Computed values

Compound	Case	Method	Remark	Result
regular homopolar Si-Si bond near the Si4O5N2/Si(001) interface	1.0 Å into the Si from interface 1, total charge 0, reaction: among the atoms of Si-Si + HCl, a step that breaks Si-Si and Cl-H and forms Si-H, Si-Cl and Si-H	HISS	one path at one site in one model; not checked against measurements	energy of the initial state relative to the neutral site alone and HCl in the gas -0.03 eV; energy of the final state relative to the neutral site alone and HCl in the gas 0.27 eV
an O vacancy near the interface of amorphous SiO2 on amorphous InGaZnO4 (model 2)	5.4 Å into the amorphous SiO2 from interface 1, total charge 0, reaction: Si-Si + HCl → Si-Cl + H-Si	HISS	one path at one site in one model; may include a change elsewhere in the stack; not checked against measurements	energy of the initial state relative to the neutral site alone and HCl in the gas 0.05 eV; energy of the transition state relative to the neutral site alone and HCl in the gas 1.92 eV; energy of the final state relative to the neutral site alone and HCl in the gas 0.33 eV